DFT results

Calculations on NiSiTe (F-43m, cubic) with DFT (r2SCAN) yield an average volume per atom of 18.4 Å³ per atom. Calculations on ZnGeAsP (P2) with hybrid DFT (HSE06) yield an average volume per atom of 21.4 Å³ per atom.